Cleavage on the (110) plane of BN (F-43m) (cut between atomic planes 1.28 Å apart, with B and N outermost on both sides, reconstructed in a cell of 2.55 × 7.22 Å) was studied in r²SCAN+rVV10 on r²SCAN geometries (remark: not checked against measurements), where its relaxed work of separation (both faces together, for the lowest structure found in r2SCAN) equals 6.28 J/m².